Q: What does r2SCAN meta-GGA give for a neutral B vacancy (3-fold site) in TiCo2B4 (Immm) (35-atom cell)?
A: The N(E) within ~0.4 eV of EF is 0.499 states/eV per atom.